{"compound": "Cl2CuO2Pb2", "space_group": "I4/mmm", "method": "r2SCAN+rVV10", "modulus of the Cu atomic spin moment with SO coupling [Bohr magnetons]": 0.53}
{"compound": "AcCa2O6U", "space_group": "R3", "method": "r2SCAN+U", "modulus of the U atomic spin moment with SO coupling [Bohr magnetons]": 0.85, "net spin magnetic moment including spin–orbit interaction [μB per formula unit]": 0.94}
{"compound": "BiFeO6Sc2", "space_group": "R3", "method": "r2SCAN+U", "modulus of the Fe atomic spin moment with SO coupling [Bohr magnetons]": 4.00}
{"compound": "IrO6RuSr2", "space_group": "R-3", "method": "r²SCAN", "modulus of the Ru atomic spin moment with SO coupling [Bohr magnetons]": 1.30, "modulus of the Ir atomic spin moment with SO coupling [Bohr magnetons]": 0.30, "net spin magnetic moment including spin–orbit interaction [μB per formula unit]": 2.90}